DFT results

Calculations on ZnCoMn2 (P4mm) (biaxially strained by -1.5% in the (100) plane) with PBEsol+SOC yield an average DOS within approximately ±0.2 eV of the Fermi level of 1.028 states/eV per atom, a max. atomic spin moment m_s of 3.232 μ_B and a max. abs. orbital moment on a single atom of 0.041 μ_B.